Calculated properties

Calculations on hydrogen interstitial (H_i) in amorphous In₂O₃ with HSE06 + transition-state theory with r2SCAN prefactors (remark: a learned potential made the glass; the activation energy is too high, to judge by measurements) yield a σ(Ea) of the defect diffusivity across samples, q = +1, T = 100–400 °C of 0.09 eV.